DFT results

According to HSE06 (partly with r2SCAN force constants) + T-matrix and Boltzmann transport, As substituting for O (AsO) in IGZO (ZnInGaO4) (R3m) (ordered model, (1 Ga + 3 Zn)-coordinated O site, neutral, 1 unpaired electron, averaged over directions) (remark: the same calculation in r2SCAN missed its lab check; leaves out scattering by the defect's spin or reorientation; rough, as it's largely extrapolated to long waves; the real, disordered material conducts heat much less well) has a lattice thermal conductivity (LTC) with 1 × 10^21 defects/cm^3 at T = 300 K of 6.15 W m-1 K-1.